Computed values

With WC, we obtain for PbZnSSe (P4/mmm) a density of states within about 0.2 eV of the Fermi level of 0.210 states/eV per atom and a mean Fermi velocity of 7.362 10⁵ m/s.